First-principles data

indium telluride In3Te4 (Fd-3m, no. 227), neutral missing indium atom (V_{In}) (4-fold site), 28-atom cell, In-rich
functional: PET-OMat-S (machine-learned potential)
defect formation energy: 0.2 eV

ordered Ga0.5Al1.5O3 (R3, no. 146), gallium-site tin (Sn_{Ga}), 1 in 4
functional: AM05
remark: doubtful: it includes the strain energy of another functional's geometry
substitutional energy: 3.3 eV

rubidium osmium bromide Rb2OsBr6 (Fm-3m, no. 225), (111)-oriented surface, 6.0 Å film
functional: WC
remark: doubtful: it includes the strain energy of another functional's geometry
surface energy γ: 0.1 J/m²

barium strontium zirconium oxide Ba3SrZr4O12 (Im-3m, no. 229)
functional: PBE
highest zone-center phonon frequency of the computed cell: 752.6 cm⁻¹

orthorhombic copper monotelluride, isolated sheet, 2 layers
functional: rVV10
energy of cleavage: 0.4 J/m²

GeBi2Te4 (R3m, no. 160)
functional: LDA
calculated min. direct gap: 0.358 eV
measured: GeBi2Te4 (R-3m): band gap 0.2 eV (0 K)

FeCo4 intermetallic (C2/m, no. 12), (100)-oriented surface, 10.7 Å film
functional: PBE
remark: doubtful: it includes the strain energy of another functional's geometry
surface energy γ: 2.8 J/m²

titanium iron boride TiFeB2 (Pmn2_1, no. 31)
functional: AM05
remark: not the ground state
calculated energy band gap: 0.0 eV